| Formula | System | Functional | Remark | Result |
|---|---|---|---|---|
| amorphous mixed oxide of indium, gallium and zinc in the atomic proportions 1:3:6 | Ga atom (bonded to 4 O; 3.76 Å from the defect) at interstitial H (charge +1; as a hydroxyl; nearest metals Zn at 2.5 Å, Ga at 2.7 Å, In at 2.8 Å, Zn at 3.0 Å and Zn at 3.1 Å) | LAK on r2SCAN geometries | such values missed their lab check; a learned potential made the glass | quadrupole interaction constant C_Q of the ⁷¹Ga nucleus -12.0 MHz |
| amorphous GaZnO_x (Ga/Zn = 1/1) | Ga atom (bonded to 4 O; 3.96 Å from the defect) at an O vacancy (charge 0; the missing O was bonded to 2 Ga and 1 Zn; nearest metals Ga at 1.5 Å, Ga at 1.7 Å, Zn at 2.5 Å, Ga at 3.5 Å and Ga at 3.8 Å) | LAK on r2SCAN geometries | such values missed their lab check; a learned potential made the glass | quadrupole interaction constant C_Q of the ⁷¹Ga nucleus -16.8 MHz |
| amorphous Ga2O3 | Ga atom (bonded to 5 O; 3.32 Å from the defect) at an O vacancy holding one H (charge -1; as H on metal; the missing O was bonded to 3 Ga; nearest metals Ga at 1.5 Å, Ga at 1.7 Å, Ga at 2.0 Å, Ga at 3.1 Å and Ga at 3.3 Å) | DFT-r2SCAN | such values missed their lab check; a learned potential made the glass; metals trap two of the electrons | quadrupole interaction constant C_Q of the ⁷¹Ga nucleus -11.0 MHz; ηQ 0.80 |
| amorphous GaZnO_x (Ga/Zn = 5/1) | Ga atom (bonded to 4 O at 1.82 to 1.92 Å), undefected host, quenched structure no. 7 | LAK on r2SCAN geometries | such values missed their lab check; a learned potential made the glass | quadrupole interaction constant C_Q of the ⁷¹Ga nucleus 18.3 MHz |
| amorphous In-Ga-Zn oxide (In:Ga:Zn = 1:4:1) | Ga atom (with a share of the trapped electrons; neighbours O at 1.88, 1.89 and 1.93 Å; nearest metal Ga at 2.60 Å; 1.42 Å from the defect) at an O vacancy (charge 0; the missing O was bonded to 3 Ga; nearest metals Ga at 1.4 Å, Ga at 1.7 Å, Ga at 2.4 Å, Ga at 3.5 Å and In at 3.6 Å) | DFT-r2SCAN | such values missed their lab check; a learned potential made the glass; the sign means little, as η is near 1 | quadrupole interaction constant C_Q of the ⁷¹Ga nucleus -14.3 MHz; ηQ 0.90 |
| InGaZnO4 (amorphous) | Ga atom (bonded to 4 O; 3.63 Å from the defect) at an O vacancy with one H 2.3 Å away (charge -1; as H on metal; the missing O was bonded to 1 In and 2 Ga; the metals nearest to the vacant site are Ga at 1.5 Å, Zn at 1.6 Å, Zn at 2.3 Å, Ga at 2.5 Å and Ga at 3.0 Å) | DFT-r2SCAN | such values missed their lab check; a learned potential made the glass; metals trap two of the electrons, and in HSE06 such forms are almost never as stable as charge +1 | quadrupole interaction constant C_Q of the ⁷¹Ga nucleus 16.2 MHz; ηQ 0.57 |
| amorphous mixed oxide of indium, gallium and zinc in the atomic proportions 3:2:1 | Ga atom (bonded to 4 O; 3.98 Å from the defect) at an O vacancy holding one H (charge +1; as H on metal; the missing O was bonded to 1 In, 2 Ga and 1 Zn; nearest metals Ga at 1.9 Å, In at 2.4 Å, Zn at 2.5 Å, Ga at 2.6 Å and Ga at 3.5 Å) | DFT-r2SCAN | such values missed their lab check; a learned potential made the glass | quadrupole interaction constant C_Q of the ⁷¹Ga nucleus 13.2 MHz; ηQ 0.69 |
| amorphous In-Ga-Zn oxide (In:Ga:Zn = 1:2:1) | Ga atom (bonded to 4 O; 2.29 Å from the defect) at interstitial H (charge +1; as a hydroxyl; nearest metals Ga at 2.3 Å, In at 2.6 Å, Ga at 2.8 Å, Ga at 2.8 Å and Ga at 2.9 Å) | HSE06 on r2SCAN geometries | such values missed their lab check; a learned potential made the glass | quadrupole interaction constant C_Q of the ⁷¹Ga nucleus -21.0 MHz |